| Crystal | Space group | Case | Theory | Remark | Result |
|---|---|---|---|---|---|
| Rh4PtAl5 | P4/mmm | (110) surface, 8.3 Å film | PBEsol | - | density of states within about 0.2 eV of the Fermi energy 0.460 states/eV per atom |
| AgAl4Co4Cu5 | P-1, No. 2 | - | PBEsol | - | atomic volume 12.0 Å³ per atom |
| La3LuO9Y2 | P3m1, No. 156 | - | r2SCAN | - | unit cell dimension a 6.113 Å; cell parameter along the c axis 9.457 Å |
| Al2CTi6 | Fm-3m, No. 225 | - | r2SCAN | doubtful: it includes the strain energy of another functional's geometry | enthalpy of formation -0.47 eV/atom |
| As2TiZr | P6_3mc, No. 186 | (11-20) face, 9.2-Å-thick slab | PBEsol | - | density of states within about 0.2 eV of the Fermi energy 0.661 states/eV per atom |
| Al2CuNi2 | P3m1, No. 156 | (11-20) face, 5.9-Å-thick slab | PBEsol | - | density of states within about 0.2 eV of the Fermi energy 0.590 states/eV per atom |
| HfMgO7Ti2 | C2, No. 5 | neutral native Ti interstitial (Ti_i), 33-atom host supercell | DD-RSH-CAM | doubtful | calculated widest band gap in the vicinity of the Fermi level 3.571 eV |
| La3AuZn2 | P4/mmm | - | PET-OMAD-S (machine-learned potential) | doubtful: it relaxed to a cell whose proportions differ from the given one's by over 8% | wavenumber of the lowest-lying optical phonon at the Brillouin zone centre (negative if imaginary) 49.05 1/cm |
| NiCu2Al | I-4m2 | (100) surface, 3.6 Å film | r2SCAN+rVV10 | - | work function Φ 4.52 eV |
| lanthanum platinum bismuthide | P6_3mc, No. 186 | (11-20) face, 7.1-Å-thick slab | HSE06 | - | calculated band gap 0.24 eV |
| Fe2Pd8Ag | - | (100) film, about 13 Å thick (on the ordered crystal's own axes), with Ru for the outermost Fe | PBEsol | - | average nearest-neighbor distance ⟨dNN⟩ 2.612 Å; thickness between the outermost atoms 12.24 Å; separation between a replacement atom and the closest atom in the rest of the thin film 2.553 Å |
| AlFe2Mo | Fm-3m, No. 225 | (110) face, 4.1-Å-thick slab | PBEsol | not the ground state | maximum site-projected spin moment 0.000 μB |